Within r2SCAN, TiFe₂ (I4/mmm, #139) is found to have a crystal density of 6.71 g/cm^3, an energy relative to the most stable decomposition products of 101 meV/atom, an E_coh per atom of 4.79 eV per atom and a DOS(E_F) of 0.82 per eV per atom. Within PBE, orthorhombic yttrium nickelate perovskite is found to have a crystal density of 6.03 g/cm^3, an energy relative to the most stable decomposition products of 4 meV/atom, an E_coh per atom of 5.85 eV per atom and a DOS(E_F) of 0.17 per eV per atom.